Calculated properties

Crystal	Space group	Theory	E_form [eV/atom]
Zr₃MoSe₆	No. 148	SevenNet-l3i5 (machine-learned potential)	-1.14